First-principles data

Within DFT-PBEsol, Pt4Ni5 (space group I4/mmm, #139) is found to have a formation enthalpy of -0.06 eV/atom. FeCo3Al2 (space group P4/mmm, #123) was studied in MACE-MPA-0 (machine-learned potential) (remark: without LO-TO splitting), where its ω_max(Γ) equals 344 1/cm.